SnCdSSe (P4/mmm, no. 123), external pressure of 2 GPa; LDA; DOS near EF (about ±0.2 eV): 0.178 states/eV per atom; average Fermi velocity: 7.800 10⁵ m/s
simple cubic Bi (Pm3̄m, no. 221); PBE+D3; DOS near EF (about ±0.2 eV): 0.554 states/eV per atom
AgMo (Cmmm, no. 65); PBE; DOS near EF (about ±0.2 eV): 0.702 states/eV per atom; average Fermi velocity: 5.598 10⁵ m/s
Cd₅SeTe₄ (C2/m, no. 12); PBE; DOS near EF (about ±0.2 eV): 0.316 states/eV per atom
Pd₆MoZr (Pmm2, no. 25); WC; DOS near EF (about ±0.2 eV): 0.696 states/eV per atom
HfTi₄CN₄ (R3m, no. 160); PBE; DOS near EF (about ±0.2 eV): 0.369 states/eV per atom
MoPtNiAl3 (Amm2); SCAN; DOS near EF (about ±0.2 eV): 0.453 states/eV per atom
dhcp Pd (P63/mmc); TPSS; DOS near EF (about ±0.2 eV): 2.174 states/eV per atom; average Fermi velocity: 2.342 10⁵ m/s
TiZr₂N₃ (P3̄m1, no. 164), -1.5% (0001) biaxial strain; r2SCAN; DOS near EF (about ±0.2 eV): 0.327 states/eV per atom
W2Al3 (Fmmm); WC; DOS near EF (about ±0.2 eV): 0.480 states/eV per atom
InAu₂Sb (P2₁/m, no. 11); r2SCAN; DOS near EF (about ±0.2 eV): 0.413 states/eV per atom
SnAlCr₂Ti₄ (R3̄m, no. 166), in the Ti₄Mo₂AlSn lattice; optB86b-vdW (remark: doubtful); DOS near EF (about ±0.2 eV): 0.550 states/eV per atom
YNbSe4 (P-6m2); LDA; DOS near EF (about ±0.2 eV): 1.174 states/eV per atom
WGeSi (Cm, no. 8), uniaxial strain ∥ [010]: +3%; LDA (remark: doubtful); DOS near EF (about ±0.2 eV): 0.146 states/eV per atom
Cd3B2Ge3C2 (P-6m2); r2SCAN+rVV10; DOS near EF (about ±0.2 eV): 0.315 states/eV per atom
Pb₃C₂Ge (P3m1, no. 156); TPSS; DOS near EF (about ±0.2 eV): 0.238 states/eV per atom